Computed values

At the DSH level, antifluorite dilithium telluride shows a theoretical VBM–CBM gap of 3.71 eV.
According to AM05, LiVSe3 (space group Cm) has a theoretical VBM–CBM gap of 0.63 eV.
According to HSE06, Ba₁₀SrLa (space group I4/mmm, #139) has a theoretical VBM–CBM gap of 0.00 eV.
According to GLLB-SC, GaAl₂As₃ (space group I-4m2, #119) (at 3 GPa) has a theoretical VBM–CBM gap of 2.35 eV.
According to PBEsol, M'-gadolinium orthotantalate (+3% shear strain between [010] and [100]) has a theoretical VBM–CBM gap of 3.47 eV.
At the HSE06 level, Ta₂WMo₂ (space group I4mm, #107) shows a theoretical VBM–CBM gap of 0.00 eV.
According to HSE06, InGa₂P₃ (space group Cmc2₁, #36) (-2.4% biaxial strain in the (100) plane) has a theoretical VBM–CBM gap of 1.81 eV.
At the B3LYP level, MgCd₂Hg₂Te₅ (space group R3m, #160) (+1% biaxial strain in the (0001) plane) (remark: doubtful: the k-mesh, or the interpolation on it, may be too coarse) shows a theoretical VBM–CBM gap of 0.94 eV.
At the r2SCAN level, SrYAuS₃ (space group Cmcm, #63) shows a theoretical VBM–CBM gap of 2.02 eV.
At the PBEsol level, CaAsH (space group P21/m) (remark: doubtful: the gap is so narrow that the bands may be crossed or inverted) shows a theoretical VBM–CBM gap of 0.08 eV.
At the HSE06 level, AlBAs₂ (space group P-4m2, #115) shows a theoretical VBM–CBM gap of 1.20 eV.
According to r2SCAN, ordered WSi₀.₇₅Ge₁.₂₅ (space group Imm2, #44) (at 5 GPa) has a theoretical VBM–CBM gap of 0.00 eV.
At the HISS+SOC level, Zr₃C₂ (space group C2/m, #12) shows a theoretical VBM–CBM gap of 0.00 eV.
At the r2SCAN-L level, HgZn₃S₃Te (space group P3m1, #156) shows a theoretical VBM–CBM gap of 0.00 eV.
At the HSE06 level, SrCa2NP (space group P4/mmm) shows a theoretical VBM–CBM gap of 1.16 eV.
According to PBEsol, MAX-phase niobium gallium carbide has a theoretical VBM–CBM gap of 0.00 eV.
At the HSE06 level, TiBC (space group P6₃/mmc, #194) shows a theoretical VBM–CBM gap of 0.00 eV.
According to HSE06, CaCd₂Al₂Se₆ (space group P1, #1) (on the lattice of CaMg2Al2Se6) has a theoretical VBM–CBM gap of 2.65 eV.
According to revTPSS, SnB₂TiSe₆ (space group R-3, #148) has a theoretical VBM–CBM gap of 0.33 eV.
According to HSE03+SOC, PtCuAgZn (space group P4mm) has a theoretical VBM–CBM gap of 0.00 eV.
According to PBEsol, Ga₅Sb₃N₆As₂ (space group P3m1, #156) (on the lattice of Ga5Al3N6As2) has a theoretical VBM–CBM gap of 0.00 eV.
According to HSE06, Cs₂SnCl₃I (space group I4mm, #107) has a theoretical VBM–CBM gap of 2.14 eV.
According to HSE06+D3(BJ), ZrTiSnS₆ (space group P3m1, #156) (-1% uniaxial strain along [11-20]) has a theoretical VBM–CBM gap of 1.03 eV.
At the HISS level, MgTi2Cr (space group P4/mmm) (on the lattice of MgTi2Mo) shows a theoretical VBM–CBM gap of 0.00 eV.
At the SCAN+rVV10 level, Mg₂V₂O₇ (magnesium pyrovanadate) (space group C2/m, #12) shows a theoretical VBM–CBM gap of 2.80 eV.
According to HSEsol, MgCu4S3Te2 (space group R3m) has a theoretical VBM–CBM gap of 0.00 eV.
At the HSE06 level, GaAl2BN4 (space group I-4) shows a theoretical VBM–CBM gap of 4.32 eV.
At the HSE06 level, NaLaSn₂O₆ (space group R3, #146) shows a theoretical VBM–CBM gap of 3.89 eV.
According to r2SCAN, Zr₂AgAl (space group I4/mmm, #139) has a theoretical VBM–CBM gap of 0.00 eV.
At the HSE12s level, Zr₄RuRh (space group P4/mmm, #123) shows a theoretical VBM–CBM gap of 0.00 eV.
According to HSE03, ZrPdIn₅ (space group P4/mmm, #123) has a theoretical VBM–CBM gap of 0.00 eV.
According to PBEsol, NbRu₂Ge (space group Fm-3m, #225) has a theoretical VBM–CBM gap of 0.00 eV.